compound, symmetry, case, theory, remark, result
KTlI₂, No. 166, under 8 GPa, GGA-PBEsol, -, electron effective mass 0.81 m0
FeCo7, Cmmm, -, PET-OMat-S (machine-learned potential), without LO-TO splitting, maximum zone-center phonon frequency (no LO-TO splitting) 262 cm^-1